Calculated properties

formula & space group & system & functional & remark & result \\
\hline
Al$_5$P$_3$AsSb & R3m, no. 160 & - & MACE-MPA-0 (machine-learned potential) & - & shear modulus (Hill average) 36.00 GPa; Young's modulus (Hill average) 94.25 GPa; elastic constant C11 136.9 GPa; elastic constant C12 57.09 GPa; elastic constant C13 51.36 GPa; elastic constant C33 147.0 GPa \\
CaFe$_2$Ni$_3$ & P6/mmm, no. 191 & neutral point defect V$_{Fe}$, calculated in a cell of 36 atoms & DFT-PBEsol & - & density of states within about 0.4 eV of the Fermi level 0.801 states/eV per atom; spin polarisation near the Fermi level -54.23 %; net spin moment of the cell 39.01 μB; largest spin moment on one atom 2.718 μB \\
Mg$_5$Zn(11-20) surface & P-6m2, no. 187 & 4.7 Å thick & DFT-PBEsol & doubtful & density of states within about 0.2 eV of the Fermi level 0.604 states/eV per atom \\
BiSb$_3$Se$_6$ & P2$_1$/m, no. 11 & - & DFT-r2SCAN & - & formation energy -0.3 eV per atom \\